DFT results

With r2SCAN ΔSCF on r2SCAN+rVV10 geometries, we obtain for a surface O atom (bonded to Si, and to Nb of the adsorbate; 0.2 Å below the adsorbate-free surface's top heavy atom) beside the adsorbed product of the step O-H* + O-NbF4* → (O)2NbF3* + HF (earlier: NbF5 monomer binds at O-H and loses F as HF) on amorphous SiO2 surface at a coverage of 4.1 OH per nm² (θ = 0.69 nm⁻²) (remark: its lab check passed, but had no case like this; one small patch, and a learned potential made the glass; the surface is metastable, as it has a lower form; the product may have lower forms) a binding energy E_b of the oxygen 1s level with respect to the vacuum level of the surface without adsorbates (calibrated to one measured line) of 538.12 eV, an O 1s binding energy shift relative to the substrate peak of -0.09 eV, an O 1s initial-state shift vs. the substrate line of 0.52 eV and an O 1s final-state shift vs. the substrate line of -0.61 eV.

Calculations on a surface O atom (bonded to 2 Hf, and to Si of the adsorbate; 0.1 Å above the adsorbate-free surface's top heavy atom) beside reacted SiMeCl3 (split into CH3Cl2Si (on Hf and O) and Cl (on Hf)) on bare monoclinic HfO2(-111) (coverage 0.76 per nm²) with PBEsol ΔSCF on r2SCAN+rVV10 geometries (remark: its lab check passed, but had no case like this; other products may be lower) yield a binding energy E_b of the oxygen 1s level with respect to the vacuum level of the surface without adsorbates (calibrated to one measured line) of 536.94 eV and an O 1s binding energy shift relative to the substrate peak of 1.29 eV.